Computed values

Q: What does DFT (LDA) give for GePd₅PtSi₂ (#38) (remark: doubtful: it includes the strain energy of another functional's geometry)?
A: The E_form is -0.63 eV per atom.

Q: What does DFT-HSE06 give for Co₃Fe₂Ge (#164) (remark: doubtful: it includes the strain energy of another functional's geometry)?
A: The E_form is -0.40 eV per atom.

Task: estimate the DFT-PBEsol result for Au₃BiCa₄ (#166).
Answer: E_form -0.78 eV per atom

Task: estimate the DFT-PBEsol result for Ag₃Cd₂CuGe₂S₂Te₆ (#1).
Answer: E_form -0.16 eV per atom

Task: estimate the MACE-MPA-0 (machine-learned potential) result for ordered Sr₁.₅Ca₀.₅Zn (#99).
Answer: E_form -0.14 eV per atom

Q: What does BEEF-vdW give for Se₆Te₂V₉ (#1) (remark: doubtful: it includes the strain energy of another functional's geometry)?
A: The E_form is -0.49 eV per atom.

Task: estimate the SevenNet-l3i5 (machine-learned potential) result for ordered LuTa₀.₅Nb₀.₅O₄ (#5).
Answer: E_form -3.20 eV per atom

Q: What does vdW-DF-C09 give for InSbSn₂Te₅ (#36) (remark: doubtful: it includes the strain energy of another functional's geometry)?
A: The E_form is -0.22 eV per atom.

Task: estimate the DFT-HSE06 result for As₃In₄PS₄ (#8) (remark: doubtful: it includes the strain energy of another functional's geometry).
Answer: E_form -0.34 eV per atom

Q: What does MS1 give for Zn3S2Te (Imm2) (remark: doubtful: it includes the strain energy of another functional's geometry)?
A: The E_form is -0.63 eV per atom.

Task: estimate the DFT (LDA) result for Bi₂CaO₄ (#166).
Answer: E_form -1.90 eV per atom

Q: What does SCAN+rVV10 give for ordered Ba₀.₅Sr₁.₅Au₂Sn (#5) (remark: doubtful: it includes the strain energy of another functional's geometry)?
A: The E_form is -0.88 eV per atom.

Task: estimate the DFT-r2SCAN result for LaRhSn2 (Cmcm).
Answer: E_form -0.85 eV per atom

Task: estimate the AM05 result for Na2LiLu3Rh3Sb3 (Imm2) (remark: doubtful: it includes the strain energy of another functional's geometry).
Answer: E_form -0.61 eV per atom

Task: estimate the DFT-HSE06 result for Al2O3 (C2/c).
Answer: E_form -3.04 eV per atom
Measurements on Al2O3 (α, R-3c) find a formation enthalpy of -1669.8 kJ/mol (298 K).

Task: estimate the DFT-PBEsol result for ScCo2ZnGe2 (P-3m1).
Answer: E_form -0.47 eV per atom